According to DFT (r2SCAN), a nanosheet of antimony trisulfide (in-plane uniaxial ε = -2%, ⊥ shortest lattice translation) has a conduction-band effective mass of 0.20 m0.
According to DFT-PBE, In1 Na1 S2 (space group Pna21) has a conduction-band effective mass of 0.30 m0.
At the DFT-PBEsol level, cubic double perovskite Ba2BiTaO6 shows a conduction-band effective mass of 0.67 m0.
According to PW91, Ga1 N3 Sc1 Y1 (space group P3m1) (in the unit cell of YScInN3) has a conduction-band effective mass of 0.42 m0.
At the DFT-PBE level, CaPbHfTiO6 (space group P-42c) (remark: doubtful) shows a conduction-band effective mass of 1.29 m0.
At the DFT (LDA) level, gallium vanadate (space group Cmmm) shows a conduction-band effective mass of 0.72 m0.
According to PW91, HfSnC2O8 (space group I-4m2) (at 1.5 GPa) (remark: doubtful) has a conduction-band effective mass of 0.87 m0.
At the DFT (r2SCAN) level, Ga1 N6 Sc2 Y3 (space group P3m1) shows a conduction-band effective mass of 0.32 m0.
At the DFT (r2SCAN) level, ScGaO3 (space group Pnma) shows a conduction-band effective mass of 0.59 m0.
According to revPBE, Ge4SnSiN8 (space group R3m) (+0.5% biaxial strain in the (0001) plane) has a conduction-band effective mass of 0.19 m0.
According to DFT-PBEsol, MgCu2SiSe4 (space group Pmn21) (-3% uniaxial strain along [100]) has a conduction-band effective mass of 0.12 m0.
At the DFT-PBE level, vacancy-ordered double perovskite cesium hexachlorotitanate (at a pressure of 4.5 GPa) shows a conduction-band effective mass of 2.24 m0.
According to r2SCAN+D3(BJ), Nb2 O10 Ta1 V1 (space group Pm) (remark: doubtful) has a conduction-band effective mass of 1.48 m0.
At the revTPSS level, O6 Pb1 Sr1 Ti2 (space group P4/mmm) (+0.75% biaxial strain parallel to (001)) (remark: doubtful: the result may have an error that comes from the set-up or the analysis) shows a conduction-band effective mass of 0.63 m0.
At the DFT-PBEsol level, Hf2GeSiO8 (space group I-4m2) (on the lattice of Hf2SnSiO8) shows a conduction-band effective mass of 0.51 m0.
According to DFT-PBE, Cd3 Se2 Te2 Zn1 (space group Cmm2) has a conduction-band effective mass of 0.05 m0.
At the SCAN level, hafnium germanate (space group P4/nbm) (remark: doubtful) shows a conduction-band effective mass of 0.75 m0.
According to RPBE, Li2 Nb1 O6 Ta1 (space group R3) (remark: doubtful) has a conduction-band effective mass of 1.56 m0.
According to SCAN, Ga2 In2 S1 Se3 (space group P3m1) (+2% biaxial strain parallel to (0001)) has a conduction-band effective mass of 0.13 m0.
At the DFT (r2SCAN) level, Hg1 I4 Na2 (space group I-4) shows a conduction-band effective mass of 0.55 m0.
According to DFT-PBEsol, a nanosheet of Sb2 Sn1 Te4 has a conduction-band effective mass of 0.10 m0.
At the DFT-PBE level, Ge7 Si3 (space group R3m) (at a pressure of 2 GPa) (remark: doubtful) shows a conduction-band effective mass of 0.20 m0.
At the DFT-PBEsol level, Ca1 O6 Sr1 Ti2 (space group I-42m) (remark: doubtful) shows a conduction-band effective mass of 0.83 m0.
In the lab, SiO2 (amorphous) shows an electron mass of 0.5 m_e (film, tunnelling effective mass, thermally grown thin oxide, Fowler-Nordheim tunnelling). At the DFT-PBEsol level, orthorhombic tridymite (silica) (space group C2221) shows a conduction-band effective mass of 0.55 m0.
According to WC, ScIn2AlO6 (space group R3) (on the lattice of ScGa2AlO6) has a conduction-band effective mass of 0.40 m0.
When Zn2SnO4 (Fd-3m) is measured, the electron mass is 0.23 m_e. At the RPBE level, zinc orthostannate (space group Pbam) shows a conduction-band effective mass of 0.16 m0.
According to DFT (r2SCAN), Al1 Hf2 Na1 O6 (space group P4/mmm) has a conduction-band effective mass of 0.32 m0.
According to DFT-PBEsol, Bi1 Nb1 O6 Sr2 (space group Pmm2) (in the unit cell of Ba2BiNbO6) (remark: doubtful) has a conduction-band effective mass of 2.06 m0.
At the DFT-PBEsol level, Bi1 F6 K1 Na2 (space group Fm-3m) shows a conduction-band effective mass of 1.45 m0.
At the DFT-PBEsol level, Cl1 Cs1 F2 Tl1 (space group Imm2) shows a conduction-band effective mass of 0.59 m0.
According to DFT-PBE, Cd1 Mg1 S4 Zn2 (space group P3m1) (-1% [0001] uniaxial strain) has a conduction-band effective mass of 0.18 m0.
At the GLLB-SC level, Ge3 Si5 (space group P-43m) (-1.2% biaxial strain parallel to (111)) shows a conduction-band effective mass of 0.32 m0.